First-principles data

We ran LDA on rock-salt hafnium carbide (Fm-3m, #225) and found that its mean atomic volume is 12.0 Å³ per atom. When AlTiZr2 (R-3m, #166) (+1.6% uniaxial strain along [11-20], other dimensions held) is calculated with SevenNet-0 (machine-learned potential), the E(ε) − E(0) is 2.217 meV atom⁻¹ and the uniaxial stress σ (positive in tension) is 2.169 GPa. When Nb2CuAl (Pmmm) (+1% biaxial strain in the (001) plane) is calculated with PBEsol, the DOS within ~0.2 eV of EF is 0.674 states/eV per atom, the avg. Fermi velocity vF is 3.772 10⁵ m/s, the E(ε) − E(0) is 2.121 meV atom⁻¹ and the average in-plane stress (tensile positive) is 2.254 GPa. When Fe6O8Pb (I4/mmm, #139) is calculated with r2SCAN, the net magnetic moment μ is 0.00 μB/atom. When Al2AsSb (R3m, #160) (+2.4% shear strain between [0001] and [1-100]) is calculated with SCAN, the theoretical bandgap energy is 0.80 eV. When Pb2Pt3STe (R3m, #160) (-1.5% uniaxial strain along [0001], other dimensions held) is calculated with PBE, the average nearest-neighbor distance ⟨dNN⟩ is 2.548 Å, the shortest bond length from S to its first coordination sphere is 2.327 Å and the longest S bond length in the first coordination shell is 2.327 Å. We ran GFN1-xTB (tight binding) on MoSSe3W (Pmn21, #31) (+1% biaxial strain in the (010) plane, other dimensions held) and found that its hole effective mass (harmonic mean over directions) is 1.191 m_0. We ran PBE on As2Mg4O9 (P-3, #147) (P-3 order with 25% unlike pairs) and found that its DOS within ~0.4 eV of EF is 0.480 states/eV per atom and its total energy minus that of the P-3c1 configuration in which 50% of pairs are unlike is 314.5 meV atom⁻¹. When Mn3Ni3Sn2 (Amm2, #38) is calculated with SevenNet-l3i5 (machine-learned potential), the mean atomic volume is 13.7 Å³ per atom. When a two-dimensional structure of Bi2SnTe4 is calculated with HSE03, the E_vac − E_CBM is 4.39 eV. When HfO6Ti2 (I4/mmm, #139) is calculated with MACE-MPA-0+D3(BJ) (machine-learned potential), the mean atomic volume is 9.7 Å³ per atom. When SnGe3Se2Te2 (Pm) (-1.5% biaxial strain in the (001) plane, other dimensions held) is calculated with rev-vdW-DF2, the average nearest-neighbor distance ⟨dNN⟩ is 2.705 Å, the shortest bond length from Sn to its first coordination sphere is 2.771 Å and the longest Sn bond length in the first coordination shell is 2.824 Å. We ran PBEsol on Nb5Si3 (pentaniobium trisilicide) (P63/mcm, #193) (-1% biaxial strain in the (11-20) plane) and found that its a-axis length is 7.463 Å, its c is 5.169 Å, its calculated density is 7.246 g/cm^3, its average nearest-neighbor distance ⟨dNN⟩ is 2.579 Å, its shortest bond length from Nb to its first coordination sphere is 2.570 Å and its longest Nb bond length in the first coordination shell is 3.259 Å. Experimentally, unstrained Nb5Si3 (D8_8, P63/mcm) has a = 7.54, c = 5.249 Å. Experimentally, unstrained Nb5Si3 (hexagonal, P63/mcm) has a density of 7.05 g/cm³ (stabilized by carbon, nitrogen and boron). We ran optB88-vdW on AgCd4Ga2Ir (R3m, #160) and found that its DOS within ~0.2 eV of EF is 0.422 states/eV per atom. We ran PBEsol on Hf3ZrO8 (C2/c) and found that its mean atomic volume is 10.9 Å³ per atom. We ran PBEsol on CGe5Si6 (P3m1, #156) (+3% biaxial strain in the (0001) plane) and found that its a-axis length is 3.920 Å, its c is 18.49 Å, its calculated density is 3.669 g/cm^3, its average nearest-neighbor distance ⟨dNN⟩ is 2.310 Å, its shortest bond length from Si to its first coordination sphere is 1.895 Å and its longest Si bond length in the first coordination shell is 2.407 Å.